[optB88-vdW//rev-vdW-DF2] atomic Cl adsorbed on Al/Rh-terminated RhAl(110) precovered with 7.9 CH per nm², 1.01 nm² cell (remark: the same calculation in rev-vdW-DF2 missed its lab check on clean surfaces; the surface itself rearranges; the search may have missed a lower arrangement of the layer): adsorption energy E_ads (negative = bound) = -3.70 eV, ΔE_ads relative to the clean surface (positive = weaker adsorption) = -0.20 eV
[RPBE//r2SCAN+rVV10] bare (111)B face of InAs reconstructed with 2×2 periodicity, reaction H2(g) → H* + H* (dissociative adsorption) at two atoms of one trimer (bare As and bare As), 1.92 nm² cell (remark: not checked against measurements): ΔE_ads before reaction (negative if bound) = 0.01 eV, reaction energy ΔE, separated reactants → product = 0.42 eV
[RPBE on r2SCAN geometries] TiSi in Pnma, Bi migration by the vacancy mechanism, on Si's site, paired with a vacancy of Si, axes b < c < a (remark: not checked against measurements; an upper bound; activation energies built on it missed their lab check): activation energy for migration in the [010] direction = 3.47 eV, Em (3D), upper bound = 4.06 eV, highest saddle-point energy for solute jumps, relative to the most stable solute–vacancy pair = 0.26 eV
[DFT-r2SCAN] TiAlN₂ in No. 141, Br trapped at a vacancy of N (remark: not checked against measurements; the small cell strains the interstitial, raising its energy): common logarithm of the vacancy content per matrix atom that puts half of the Br in Br–vacancy complexes at 100 °C = -84.0, common logarithm of the vacancy content per matrix atom that puts half of the Br in Br–vacancy complexes at 400 °C = -46.4, common logarithm of the vacancy content per matrix atom that puts half of the Br in Br–vacancy complexes at 800 °C = -29.0
[DFT (LDA)] layered hexagonal (held flat) Al0.75Sc0.25N with Si on 6.25% of the cation sites and compensating vacancies on 2.08% of the cation sites, clamped to the wurtzite phase's (0001) plane at -1% biaxial strain, one quasi-random Al32Sc12Si3N48 cell (remark: the same calculation in HSE06 missed its lab check): computed electronic band gap (counting any defect levels) = 1.7 eV
[transition-state theory on RPBE with r2SCAN+rVV10's prefactor] single Ge adatom on the Ir(100) surface (remark: the same calculation in r2SCAN+rVV10 missed its lab check on barriers; the prefactor is assumed, and may be tenfold off): adatom-surface atom exchange rate per path at 25 °C = 9.4e-11 s⁻¹, adatom-surface atom exchange rate per path at 100 °C = 3.3e-06 s⁻¹, adatom-surface atom exchange rate per path at 250 °C = 0.51 s⁻¹, adatom-surface atom exchange rate per path at 400 °C = 390 s⁻¹
[HISS] hexagonal BN, vacant B site, net spin 1 μB at charge -2 and 0 μB at charge -3, in a metastable form at charge -2 (remark: an unsure charge correction; one vibration describes it poorly; such values missed their lab check): Huang–Rhys factor in charge state -2, starting from the geometry of charge state -3 = 48, 1D effective phonon energy ħΩ, charge -2, -2/-3 CCD = 32 meV, Huang–Rhys factor in charge state -3, starting from the geometry of charge state -2 = 8.4, 1D effective phonon energy ħΩ, charge -3, -2/-3 CCD = 75 meV, PL band width W(0 K) for electron capture by the -2 state = 0.37 eV
[DFT-HSE06] nitrogen vacancy (V_N) in the vicinity of the Si₃N₄/GaN(11̄00) interface, 0.5 Å into the GaN from interface 2, at a site bonded to 3 Ga + 1 Si (remark: one site in one model): net spin polarization N↑ − N↓ in charge state -1 = 0.00 μB, shortest Si-Ga internuclear distance across the vacancy with the defect in charge state -1 = 2.70 Å